Crystal	Space group	Case	Functional	Remark	Result
NbTaCN	P3m1, #156	point defect P<sub>C</sub>, 25% P doping	PBE	-	density of states within about 0.4 eV of the Fermi energy 0.389 states/eV per atom
1T-NbS<sub>2</sub>	-	point defect N<sub>S</sub>, +1% biaxial strain in the (0001) plane, 1/18 doping	LDA	-	density of states within about 0.4 eV of the Fermi energy 0.502 states/eV per atom
body-centered cubic W	-	point defect Nb<sub>W</sub>, 12.5% Nb doping	r2SCAN	doubtful: the k-mesh, or the interpolation on it, may be too coarse	density of states within about 0.4 eV of the Fermi energy 0.399 states/eV per atom
SnSiGe2	P-4m2	-	PBEsol	-	density of states within about 0.4 eV of the Fermi energy 0.058 states/eV per atom; ΔE<sub>mix</sub> vs. F-43m SiGe and F-43m SnGe 40.67 meV per atom